First-principles data

With RPBE//r2SCAN+rVV10, we obtain for the etch step (*Si)3SiH + I(g) → (*Si)3Si• + HI(g) (I• taking H) on H-terminated Si(111) (one H per surface Si atom) (periodic slab with a lateral area of 1.15 nm²) (remark: r2SCAN+rVV10 missed its lab check on barriers; semilocal DFT tends to lower or remove radicals' barriers; the saddle may be that of another motion) an E_a (from the adsorbed state) of 0.36 eV and a largest forward energy span between any two states of the reaction profile, including desorption of 0.36 eV. With ωB97M-V//r2SCAN+rVV10, we obtain for the reaction MoOCl4 → MoOCl3* + Cl* (opening one of the surface's Si-O bonds) on amorphous SiO2 functionalized with 4.1 Si-CH3 groups per square nanometer (lateral cell area: 1.45 nm²) (remark: r2SCAN+rVV10 missed its lab check on barriers; a higher saddle may lie on the way; may include the release of crowding strain; one patch of a glass that a learned potential made; the slab may have a lower form) an activation barrier relative to the adsorbed state of 1.31 eV and an E_TS − E(separated reactants) of 0.64 eV. Calculations on the reaction Ge2H6 → GeH2* + H* + GeH3* (in which further bonds part too) on clean (100) surface of Si0.5Ge0.5 with p(2×2) ordering of buckled dimers (lateral cell area: 1.22 nm²) with optB88-vdW//r2SCAN+rVV10 (remark: r2SCAN+rVV10 missed its lab check on barriers; a lower path may exist; one random arrangement of the alloy) yield an activation barrier relative to the adsorbed state of 0.69 eV and an E_TS − E(separated reactants) of 0.00 eV.